First-principles data

LAK ΔSCF on r²SCAN geometries predicts that a Zn atom (neighbours O at 1.84, 1.85 and 1.93 Å; nearest metal In at 2.95 Å; 3.83 Å from the defect) at interstitial H (charge +1; as a hydroxyl; nearest metals In at 2.6 Å, In at 2.6 Å, Zn at 3.7 Å, Zn at 3.7 Å and Zn at 3.8 Å) in amorphous InGaZnO4 with a low mass density of 4.75 g cm⁻³ (remark: not checked against measurements; a learned potential made the glass; without the cell's charged background, about 0.2 eV higher per unit of positive charge) has a Zn 2p BE shift vs. mean Zn BE of the defect-free film of 0.73 eV. HSE06 ΔSCF on r²SCAN geometries gives a Zn atom (with a share of the trapped electrons; neighbours O at 2.01, 2.01 and 2.12 Å; nearest metal Zn at 2.44 Å; 4.29 Å from the defect) at interstitial H (charge -1; as a hydroxyl; nearest metals Zn at 2.2 Å, Zn at 2.4 Å, Zn at 2.4 Å, In at 2.6 Å and Zn at 2.7 Å) in In-Zn-O in the amorphous phase (In:Zn at. ratio 1:3) (remark: not checked against measurements; a learned potential made the glass; it may ionize in a larger cell; metals trap two of the electrons, and in HSE06 such forms are almost never as stable as charge +1; includes a lasting rearrangement of the glass; without the cell's charged background, about 0.2 eV higher per unit of positive charge) a Zn 2p BE shift vs. mean Zn BE of the defect-free film of -0.06 eV. r²SCAN ΔSCF predicts that a Zn atom (neighbours O at 1.98, 2.00 and 2.12 Å; H at 1.62 Å; nearest metal In at 3.02 Å; 1.62 Å from the defect) at an O vacancy holding one H (charge +1; as H on metal; the missing O was bonded to 3 In and 1 Zn; nearest metals In at 1.9 Å, Zn at 2.0 Å, In at 2.5 Å, In at 3.1 Å and Zn at 3.5 Å) in amorphous 4:2:3 indium-gallium-zinc oxide (remark: not checked against measurements; a learned potential made the glass; without the cell's charged background, about 0.2 eV higher per unit of positive charge) has a Zn 2p BE shift vs. mean Zn BE of the defect-free film of 0.48 eV.